First-principles data

r2SCAN run on non-crystalline InGaZnO4, O atom (bonded to 2 In, 1 Ga and 1 Zn; 2.64 Å from the defect) at an O vacancy holding one H (charge -1; as H on metal; the missing O was bonded to 3 In and 1 Zn; nearest metals Zn at 1.7 Å, In at 2.0 Å, In at 2.3 Å, In at 2.3 Å and Zn at 3.0 Å) (remark: not checked against measurements; a learned potential made the glass; it may ionize in a larger cell; metals trap two of the electrons, and in HSE06 such forms are almost never as stable as charge +1; without the cell's charged background, about 0.2 eV higher per unit of positive charge; with the core hole its sign may differ) finished: O 1s BE shift (initial state only) vs. mean O BE of the defect-free film = -0.19 eV, O 1s binding energy shift in the initial-state approximation, relative to the same atom without the defect = -0.11 eV